Simulation summary

HSE06 on r2SCAN+rVV10 geometries run on antipolar orthorhombic Pbca Hf0.5Zr0.5O2 with a cerium cation fraction of 6.25%, polar-phase (001) in-plane lattice, ε∥ = 0%, this phase in its lowest-energy epitaxial orientation, single quasirandom Hf15Zr15Ce2O64 supercell (remark: not checked against measurements) finished: ΔE_HOMO relative to the polar Pca2_1 film, aligned at the anions = -0.12 eV, conduction band edge relative to that of the polar Pca21 film, with levels aligned at the anions = 0.04 eV
PBEsol on r2SCAN geometries run on Si-rich a-SiN:H (13% H) containing one added Na atom, EF = E_CBM − Eg/2 (remark: not checked against measurements; the glass is a bond-switching model) finished: thermodynamically stable charge state = 1 e
PBEsol ΔSCF on HSE06+D3(BJ) geometries run on amorphous HfO2/monolayer MoS2 stack, O atom (bonded to 1 O at 1.46 Å and 3 Hf at 2.21 to 2.38 Å; 1.5 Å from the defect's centre; 2.7 Å into the amorphous HfO2 from the interface) at an O dangling bond (backed by two Hf) (charge +1; 1.8 Å into the amorphous HfO2 from the interface) in a stack (remark: atoms' shifts narrowly missed their lab check; one small model of the interface) finished: O 1s binding energy shift relative to the average inside the defect-free amorphous HfO2 = 2.43 eV, initial-state term of the O 1s XPS chemical shift, measured from the mean peak position within the amorphous HfO2 layer of the model without the defect = 2.56 eV, final-state contribution to the O 1s core-level shift relative to the mean line inside defect-free amorphous HfO2 = -0.13 eV
rev-vdW-DF2 with HSE06 band edges run on CuAu-ordered GaAlAs2 (P-4m2), Y on Al's site, an ordered alloy, with the pure elements as reservoirs (remark: not checked against measurements) finished: formation energy ΔEf with the Fermi level at the center of the bandgap = 0.20 eV, favoured charge state with the Fermi energy at the middle of the band gap = 0.00 e
ωB97M-V/SMD//B3LYP-D4 run on Si–C acid hydrolysis by H3O⁺(aq) in SiC or SiCO modeled as a Si(CH2SiH3)2(OH)-CH2SiH3 cluster, dissociative reaction path, 1 M etchant, 3 added explicit waters (remark: this method missed its lab check; no saddle was found, so a constrained structure stands in for it; probably too high, as the hydronium must stay beside the bond) finished: electronic energy of the fourth transition state relative to the separated reactants (Si-O forms and H transfer) = 51.8 kJ/mol
r2SCAN+rVV10 run on α-cristobalite SiO2(101) surface with 4.9 single silanol groups per nm², O atom (in Cl3H2HfO3Zr; bonded to H and Hf; accepting an H bond from O) of the adsorbed product of the step Hf-O-H* + ZrCl4 → Hf-O-ZrCl3* + HCl (earlier: HfCl4 binds at O-H and loses Cl as HCl, then H2O replaces the grafted group's Cl with OH, releasing HCl (three times)), coverage = 0.61/nm2 (remark: the product may have lower forms) finished: O-H bond distance = 0.96 angstrom, O-Hf bond distance = 1.96 angstrom, accepted H-bond length (H···acceptor, O donor) = 1.88 angstrom, height above the topmost non-hydrogen atom of the adsorbate-free surface = 1.6 angstrom
PBE0-D3(BJ) run on gaseous TiF4(NH2Me) finished: molecular dipole moment = 5.41 D, highest occupied molecular orbital (HOMO) energy = -9.35 eV, calculated HOMO/LUMO gap, ΔEH-L = 7.14 eV, ZPE correction to the electronic energy = 203.1 kJ/mol, absolute entropy at 298 K (standard state) = 401 J/(mol K), harmonic vibrational frequency of the most intense IR band = 759 cm^-1
PBE0-D3(BJ)//ωB97X-D3(BJ) run on gaseous WCl5(NEtMe), name: pentachloro(ethylmethylamido)tungsten (remark: not checked against measurements; the ion is at best metastable) finished: adiabatic ionisation energy = 8.52 eV
r2SCAN on r2SCAN+rVV10 geometries run on a-Si:H with 10 at.% H (H12Si108 model), one NH3 molecule, at the migration bottleneck of one glass model, centred 1.01 Å from the nearest atom before gas insertion, tightest contact 1.89 Å from guest N to host Si (remark: not checked against measurements; a learned potential made the glass; bonds of the glass change; for the intact gas, which may also react with the glass; the gas only turns or shifts at the saddle; the barrier is only a lower bound for its path; a lower path may be missing; the top is approximate, as no saddle converged) finished: bottleneck energy of the easiest permeation path through the glass, relative to the permeant in vacuum = 4.43 eV, activation energy for diffusion, from the most stable site to the top of the easiest path through the glass = 5.33 eV
RPBE//rev-vdW-DF2 run on AlH(CH3)F adsorbate on γ-phase TiAl(110) with Al termination (remark: the same calculation in rev-vdW-DF2 missed its lab check) finished: energy of adsorption (negative = exothermic) = -1.25 eV, formation energy ΔEf with respect to solid aluminum and gaseous CH4, HF and H2 = -1.46 eV
r2SCAN+rVV10 run on hydroxyl-terminated α-Al2O3(0001) at a bridging OH coverage of 15.3 nm⁻², Hf atom (in C6H16HfN2; bonded to 2 N, and to 3 O of the surface) of the adsorbed product of the step O-H* + O-Hf(NEtMe)3* → (O)2Hf(NEtMe)2* + HNEtMe (earlier: Hf(NEtMe)4 binds at O-H and loses NEtMe as HNEtMe), coverage = 0.73/nm2 (remark: the product may have lower forms) finished: d_min(Hf–N) = 2.11 angstrom, longest Hf–N bond = 2.13 angstrom, shortest Hf(adsorbate)–O(surface) bond length = 1.92 angstrom, maximum Hf–O bond distance to the substrate = 2.29 angstrom, height above the topmost non-hydrogen atom of the adsorbate-free surface = 1.1 angstrom
DFT-r2SCAN run on copper (Fm-3m), (111)[11-2] shear loading, all other σij = 0 (remark: this method missed its lab check) finished: τ_ideal (true shear stress, first peak) = 2.35 GPa, ratio of ideal shear strength to shear modulus = 0.062
r2SCAN on HSE06 geometries run on HZO (Pc), O_i, polar orthorhombic phase, Hf and Zr in alternate (001) planes, charge -1, spin 1/2, about C1 symmetry, nucleus: O with 1 O at 2.00 Å, 2 Hf at 2.07 to 2.44 Å and 2 Zr at 2.11 to 2.87 Å, part of the defect and with the most spin (remark: this charge is never the stable one) finished: ¹⁷O quadrupole coupling constant = -7.58 MHz, Voronoi spin population of the atom = 0.518 electrons
rev-vdW-DF2 run on (110) face of bare tantalum, ordered monolayer of the phosphonic acid C8H19O3P (R-PO(OH)2 → RPO3H* + ½ H2, R = octyl), 3.72 molecules/nm², 2 per cell finished: number of gauche defects in the tails = 0 per cell, average number of bonds between adsorbate and surface, Nb = 2 per molecule, average O(molecule)–Ta(surface) bond distance = 2.14 angstrom
DFT-r2SCAN run on MnP-type NiSi(010) / C11b MoSi2(110) junction, layers listed bottom to top, 5:8 commensurate supercell, up to 2.4% strain, close-packed directions misaligned by 2° between successive crystals (remark: an idealized interface; a lower structure may exist) finished: interlayer spacing (between the lower NiSi and the upper MoSi2) = 2.13 Å, shortest Si-Si distance (between the lower NiSi and the upper MoSi2) = 2.51 Å, d_min(Si–Mo) between the lower NiSi and the upper MoSi2 = 2.42 angstrom, d_min(Ni–Si) between the lower NiSi and the upper MoSi2 = 2.20 angstrom, d_min(Ni–Mo) between the lower NiSi and the upper MoSi2 = 2.67 angstrom
LAK on r2SCAN geometries run on In2O3 in the amorphous state, O atom (bonded to 4 In; 3.80 Å from the defect) at interstitial H (charge +1; as a hydroxyl; nearest metals In at 2.6 Å, In at 2.8 Å, In at 2.9 Å, In at 3.2 Å and In at 3.3 Å) (remark: such values missed their lab check; a learned potential made the glass) finished: ¹⁷O NMR quadrupolar coupling parameter C_Q = -3.14 MHz